Calculated properties

| Crystal | System | Functional | Remark | C 1s XPS binding energy referred to the vacuum level of the surface before adsorption and calibrated to a single measured peak [eV] |
|---|---|---|---|---|
| SiO$_{2}$(101) (α-cristobalite, single SiOH: 4.9 nm⁻²) | C atom (in C6H18N3O3Sn; bonded to 3 H and N; one of 5 alike) of the adsorbed product of the step O-Sn(NMe2)3* + O3 → O-Sn(NMe2)2(NMeCH2-OOOH)* (earlier: Sn(NMe2)4 binds at O-H and loses NMe2 as HNMe2), adsorbate coverage of 0.61 per nm² | PBEsol ΔSCF on r2SCAN+rVV10 geometries | its lab check passed, but had no case like this; the product may have lower forms | 291.29 |